Density: calculated and measured

Ag2AsS2 (Pc). Calculations give 5.48 g/cm³ with r2SCAN and 5.64 g/cm³ with r2SCAN+rVV10. In the lab it is 5.61 g/cm³ (dervillite).

PbO (P4/nmm). Calculations give 8.95 g/cm³ with rev-vdW-DF2, 8.74 g/cm³ with r2SCAN+U, 8.74 g/cm³ with r2SCAN, 8.74 g/cm³ with r2SCANh, 9 g/cm³ with HSE06+D3, 8.3 g/cm³ with HSE06, 10.05 g/cm³ with r2SCAN+rVV10 and 8.02 g/cm³ with PBE. Measurements give 9350 kg/m³, or 9.35 g/cm³ (red, 298 K).

LaSI (Pbca). Calculations give 5.08 g/cm³ with r2SCAN, 5.19 g/cm³ with r2SCAN+rVV10 and 5.44 g/cm³ with HSE06+D3. Experiment gives 5.18 g/cm³ (orthorhombic, X-ray density).

K2NaPdF6 (I4/mmm). Calculations give 3.58 g/cm³ with r2SCAN. Experiment gives 3.56 g/cm³ (tetragonal, calculated from X-ray cell).